Crystal & Symmetry & Case & Functional & Average nearest-neighbor distance ⟨dNN⟩ [Å] & Geometric slab thickness excluding atomic radii [Å] & Minimum interatomic distance [Å] \\
\hline
Sr2RuGa3 & P63/mmc & (10-10) face, 9.9 Å film & r2SCAN & 2.767 & 8.469 & 2.523 \\
Ca3Ir2B & C2/c & (100) surface, 13.4 Å film & r2SCAN & 2.306 & 12.10 & 1.889 \\